Computed values

formula & symmetry & system & theory & E$_{surf}$ [J m-2] \\
\hline
Rh$_{6}$RuTe$_{8}$(10$\bar{1}$0) surface & #164 & - & r2SCAN+rVV10 & 0.8 \\
BaLa2Fe2O7 & P42/mnm & (001) surface & r2SCAN+U & 1.0 \\
CaRuGe$_{3}$(210) surface & #223 & - & r2SCAN & 1.1 \\
Be$_{4}$P$_{2}$BrCl(105) surface & #121 & - & r2SCAN+rVV10 & 0.6 \\
NaBaSnTaO$_{6}$(110) surface & #216 & - & r2SCAN & 1.4 \\
beta-gallium germanium telluride(0001) surface & - & - & r2SCAN+D4 & 0.1 \\
Rb2MgZn2Si2H10 & P-1 & (2-11) surface & r2SCAN & 0.1 \\
Y$_{5}$Ni$_{10}$Al$_{2}$(130) surface & #44 & treated as non-magnetic & r2SCAN & 1.6 \\
Lu$_{2}$Si$_{3}$O$_{3}$N$_{4}$(001) surface & #113 & - & r2SCAN & 1.9 \\
MnFe$_{5}$Al$_{2}$(211) surface & #115 & - & r2SCAN & 1.8 \\
Al$_{15}$Ti$_{8}$IrO$_{40}$(1$\bar{1}$0) surface & #1 & - & r2SCAN & 1.2 \\
Ba3Zr8N12 & P-3m1 & (0001) surface & r2SCAN & 0.5 \\